At the PBE+D3 level, a neutral vacancy on the oxygen sublattice (site 2 of 2) in orthorhombic BaSnO₃ (Cmmm) (-1.2% biaxial (110) strain, 30-atom supercell, elemental reference states) (remark: doubtful: it includes the strain energy of another functional's geometry) shows a formation energy of 3.50 eV.
According to MACE-MPA-0+D3(BJ) (machine-learned potential), a neutral vacancy on the selenium sublattice (4-fold site) in orthorhombic CsYCdSe₃ (Cmcm) (pure-element reservoirs, 36-atom supercell) has a formation energy of 2.73 eV.
At the MACE-MPA-0 (machine-learned potential) level, a neutral Ge vacancy in GeSi2N4 (Cc) (28-atom cell, from the pure elements) shows a formation energy of 8.39 eV.
According to SevenNet-0 (machine-learned potential), a neutral Mo vacancy in MoNbS4 (P-6m2) (24-atom cell, from the pure elements) (remark: doubtful: it includes the strain energy of another functional's geometry) has a formation energy of 5.84 eV.